According to r2SCAN+rVV10, the etch step (*O)SiCl3 + HCl(g) → *OH + SiCl4(g) (HCl breaking the last Si-O back bond; once the site has reacted with 1 HCl) on α-quartz SiO2(0001) with 9.7 geminal silanols per nm² (1.44 nm² cell) (remark: charges from the smooth valence density) has a Bader charge of the reacting O atom at the transition state of -1.54 e, a Bader charge of the reacting Si atom at the transition state of 2.93 e, a Bader charge of the reacting Cl atom at the transition state of -0.54 e and a Bader charge of the reacting H atom at the transition state of 0.52 e.
According to HISS + one-dimensional multiphonon theory with HSE06 coupling, substitutional Te paired with substitutional Pt (Te_Si–Pt_Si) in diamond cubic silicon (space group No. 227) (spin magnetic moments of 0 and 1 μB in charge states +2 and +1, respectively) (remark: such values missed their lab check badly, and real capture can be far faster) has a direct multiphonon capture cross-section at 300 K (hole capture at charge +1) of 1.2e-16 cm².
At the LC-ωPBE level, trivalent Si center back-bonded to two Si atoms and one O atom near the Si(001)/HfSiO4 interface (0.6 Å into the Si from interface 2, the lower (001) face of Si against HfSiO4, total charge 0, reaction: Si• + HCl → Si-Cl + H) (remark: one path at one site in one model; an end point may not be fully relaxed; not checked against measurements) shows a reaction energy from separated reactants to separated products of 0.75 eV.
At the RPBE level, tetragonal iridium oxide (space group No. 136) (rutile type, shear system (010)[001], other stress components held at zero) (remark: the same calculation in r2SCAN missed its lab check; another distortion may set in much earlier) shows an ideal shear strength (first peak of the true stress) of 31.6 GPa.
According to PBEsol ΔSCF on r2SCAN+rVV10 geometries, a C atom (bonded to 3 H and C) of intact adsorbed acetic acid on fluorinated monoclinic HfO2(001), with 7.6 bridging F per nm² (coverage 0.95 per nm²) (remark: its lab check passed, but had no case like this; one of several forms of this termination; the surface is metastable, as it has a lower form) has a core-level C 1s binding energy (from the vacuum level of the adsorbate-free surface, calibrated to one measured line) of 291.46 eV.
According to r2SCAN meta-GGA, a Ga atom (bonded to 4 O; 2.57 Å from the defect) at interstitial H (charge -1; as a hydroxyl; nearest metals Ga at 2.6 Å, Ga at 2.6 Å, Ga at 2.8 Å, Ga at 2.8 Å and In at 3.0 Å) in amorphous In-Ga oxide (In:Ga = 1:5) (remark: such values missed their lab check; a learned potential made the glass; the structure isn't a minimum in HSE06; metals trap two of the electrons, and in HSE06 such forms are almost never as stable as charge +1; includes a lasting rearrangement of the glass) has a quadrupole coupling C_Q of ⁷¹Ga of 15.9 MHz and a field-gradient asymmetry η of 0.89.
At the r2SCAN molecular dynamics level, one impact of a neutral 25 eV Ar atom on monolayer WSe2 (incident along the normal, aimed at a point 0.1 Å from the highest W atom, on a line that passes 1.84 Å from Se at the top and 1.87 Å from Se at the top, slab at 0 K) (remark: one trajectory, not a mean) shows a greatest depth of the Ar (below the host's highest atom, negative above it) of -0.18 Å, a closest approach of the projectile to any Se atom of 2.03 Å, a closest approach of the projectile to any W atom of 1.91 Å, a greatest recoil energy of any of the slab's Se atoms of 2.83 eV and a greatest recoil energy of any of the slab's W atoms of 2.29 eV.
At the r2SCAN meta-GGA level, a Zn atom (bonded to 3 O and 1 H; to 4 O without the defect; 1.66 Å from the defect) at interstitial H (charge -1; as H on metal; nearest metals Zn at 1.6 Å, Zn at 1.7 Å, Zn at 2.3 Å, Zn at 2.5 Å and Ga at 2.9 Å) in amorphous Ga-Zn-O with Ga:Zn = 1:2 (remark: such values missed their lab check; a learned potential made the glass; usually not the lowest form at this charge) shows a quadrupole coupling C_Q of ⁶⁷Zn of -30.4 MHz and a field-gradient asymmetry η of 0.51.
According to HSE06 on r2SCAN geometries, an O atom (bonded to 2 In, 1 Ga and 1 Zn; 3.97 Å from the defect) at interstitial H (charge -1; as a hydroxyl; nearest metals In at 2.6 Å, In at 2.6 Å, Ga at 2.7 Å, In at 2.7 Å and Ga at 3.0 Å) in amorphous In-Ga-Zn-O (In:Ga:Zn = 3:2:1) (remark: such values missed their lab check; a learned potential made the glass; it may ionize in a larger cell; metals trap two of the electrons, and in HSE06 such forms are almost never as stable as charge +1; the sign means little, as η is near 1) has a quadrupole coupling C_Q of ¹⁷O of -3.43 MHz.
At the DFT-LDA level, antipolar orthorhombic (Pbca) Hf0.5Zr0.5O2 with Sr on 6.25% of the cation sites and Nb on 12.5% of the cation sites (stress-free, one quasi-random Hf13Zr13Nb4Sr2O64 cell) (remark: not checked against measurements) shows an energy relative to the polar Pca21 phase of -15.7 meV per formula unit.
At the HSE06 hybrid DFT level, Tc on Ga's site in beta-Ga2O3 (space group C2/m) (charge +1, spin 3/2, on the Ga site with 6 O at a mean 2.00 Å, about Cs symmetry, nucleus: Ga with 4 O at 1.82 to 1.86 Å, 3.38 Å from the atom with the most spin, mean of 2 alike, the higher in isotropic coupling's size of 2 such) (remark: the isotropic part lacks core polarization) shows a principal ⁶⁹Ga hyperfine value (smallest in size) of 15.3 MHz, a principal ⁶⁹Ga hyperfine value (middle in size) of 15.5 MHz and a principal ⁶⁹Ga hyperfine value (largest in size) of 19.2 MHz.
According to HSE06 hybrid DFT, interstitial C paired with a S substitutional on C (C_i–S_C) in 4H-silicon carbide (4H polytype, charge +1, spin 1/2, on the hexagonal site of C, about C1 symmetry, nucleus: S with 4 Si at 2.14 to 2.20 Å, part of the defect, 2.68 Å from the atom with the most spin) (remark: the isotropic part lacks core polarization) has a principal ³³S hyperfine value (smallest in size) of 21.5 MHz, a principal ³³S hyperfine value (middle in size) of 21.5 MHz and a principal ³³S hyperfine value (largest in size) of 26.7 MHz.
According to r2SCAN ΔSCF on r2SCAN+rVV10 geometries, an O atom (bonded to Ru, and to P of the surface; one of 2 alike) of intact adsorbed RuO4 on clean (110)-oriented InP surface (coverage 0.68 × 10¹⁴ cm⁻²) (remark: not checked against measurements; partly dissociated, with a bond stretched by over 18%; at best metastable, as a reacted form is lower) has a core-level O 1s binding-energy shift (relative to O bonded to Ru in gaseous RuO4) of -4.28 eV, an initial-state part of the O 1s shift (relative to O bonded to Ru in gaseous RuO4) of -2.52 eV and a final-state (screening) part of the O 1s shift (relative to O bonded to Ru in gaseous RuO4) of -1.76 eV.
At the HISS level, a Sb substitutional on N (Sb_N) in w-aluminum nitride (spin magnetic moments of 0 and 1 μB in charge states +6 and +5, respectively) (remark: one charge is never the lowest (negative U); an unsure charge correction; such barriers missed their lab check, and real ones can be far lower) shows a classical capture barrier from the configuration-coordinate curves (hole capture at charge +5) of 0.01 eV and a Marcus capture barrier (hole capture at charge +5) of 0.01 eV.
At the optB88-vdW//rev-vdW-DF2 level, Mo(CH2CHCH2)Cp(CO)2 adsorbed on Mo(110) precovered with 4.6 O per nm² (lateral cell area: 1.75 nm²) (remark: the same calculation in rev-vdW-DF2 missed its lab check on clean surfaces; it may split as it lands) shows a change in adsorption energy from the clean surface (positive if weaker) of 0.40 eV.
At the r2SCAN meta-GGA level, N on O's site near the interface of Al2O3 on Al0.25Ga0.75N(0001) (2.8 Å into the amorphous Al2O3 from interface 1, the Ga face, (0001), of Al0.25Ga0.75N against Al2O3, at a site bonded to 4 Al, Fermi level at the VBM of Al0.25Ga0.75N, against N2 molecules and O2 molecules) (remark: one site in one model; includes a wider rearrangement of the stack; its depth differs with its charge; not checked against measurements) shows a formation energy (charge +1) of 4.18 eV.
According to RPBE on r2SCAN geometries, Ru diffusion via vacancies in trigonal Al3Ni2 (space group No. 164) (Ni-site species + V_Ni pair, chemical-potential range cut off by elemental precipitation or spontaneous vacancies, stability against other compounds not imposed) (remark: the same calculation in r2SCAN missed its lab check; the whole cell distorts, so it may depend on the cell's size; diffusion in real samples may be far faster) has an activation energy of diffusion with equilibrium vacancies (Ni-rich) of 4.31 eV and an activation energy of diffusion with equilibrium vacancies (Al-rich) of 2.82 eV.
According to LAK on r2SCAN geometries, an O atom (bonded to 4 In; 2.75 Å from the defect) at interstitial H (charge -1; as a hydroxyl; nearest metals In at 2.3 Å, In at 2.6 Å, In at 2.7 Å, In at 2.9 Å and In at 3.0 Å) in In2O3 in the amorphous phase (remark: such values missed their lab check; a learned potential made the glass; metals trap two of the electrons, and in HSE06 such forms are almost never as stable as charge +1; includes a lasting rearrangement of the glass) has a quadrupole coupling C_Q of ¹⁷O of -1.86 MHz.
According to optB88-vdW//rev-vdW-DF2, the dissociation of adsorbed CHCHCH into adsorbed CHCHC and H on Rh(100) (remark: the same calculation in rev-vdW-DF2 missed its lab check) has an activation barrier from the adsorbed reactant of 0.95 eV.
At the harmonic transition-state theory on optB88-vdW//rev-vdW-DF2 level, the elementary step HI* → H* + I* on F/Ir(111) (F precoverage 13.6 nm⁻²) (lateral cell area: 1.03 nm²) (remark: the same calculation in rev-vdW-DF2 missed its lab check on clean surfaces' barriers; an adsorbed state may be short-lived) shows a log10 of the forward rate constant in s⁻¹ (200 °C) of 10.2, a log10 of the forward rate constant in s⁻¹ (300 °C) of 10.7 and a log10 of the forward rate constant in s⁻¹ (400 °C) of 11.0.
According to HSE06-D3(BJ)//r2SCAN+rVV10, the reaction Al(CH3COO)* + F* + CH3COOH(g) → Al(CH3COO)2* + HF(g) at a top Al atom (originally bonded to 5 F) on α-AlF3(01-12) at its fivefold site (1.92 nm² cell) (remark: not checked against measurements; a state may be metastable) has a reaction energy of the ligand's uptake of 0.26 eV.
At the HISS level, N at an interstitial site (N_i) in ordered Hf0.5Zr0.5O2 (space group No. 7) (spin magnetic moments of 0 and 1 μB in charge states -1 and -2, respectively) (remark: one charge is never the lowest (negative U); this method missed its lab check) shows a transition level above valence band (-1/-2) of 4.89 eV and a transition level below conduction band (-1/-2) of 1.60 eV.
According to PBEsol ΔSCF on HSE06 geometries, an O atom (bonded to 2 Zr at 1.94 to 1.96 Å with an angle of 164°; 2.5 Å from the defect's centre; 3.3 Å into the amorphous ZrO2 from the interface) at an O vacancy (charge +1; spin moment 1 μB; 5.7 Å into the amorphous ZrO2 from the interface) in a stack of bilayer of a-ZrO2 on top of a-Al2O3 (remark: atoms' shifts narrowly missed their lab check; one small model of the interface; the mean of any spin-split line) has a core-level O 1s binding-energy shift (relative to the mean line inside the amorphous ZrO2 without the defect) of 0.03 eV.
At the rev-vdW-DF2//r2SCAN+rVV10 level, the reaction InMe2* → InMe* + Me* (further dissociation; following InMe3 → InMe2* + Me*; the grafted In is bonded to one N of the surface) on bare TiN(100) (1.16 nm² cell) (remark: not checked against measurements; its electronic state is in doubt; the reference surface relaxed to a lower form) shows an activation barrier of 0.09 eV and a reverse barrier of 0.08 eV.